Calculated properties

[r2SCAN] hexagonal VHfTaN3 (P-6, #174): ρ_0 × λ (∥ c) = 13.73 10⁻¹⁶ Ω m²
[PET-MAD-S 1.6 (machine-learned potential)] tetragonal AlZr2Ti (I4/mmm, #139): lowest zone-centre optic mode frequency (negative when imaginary) = 101.5 cm-1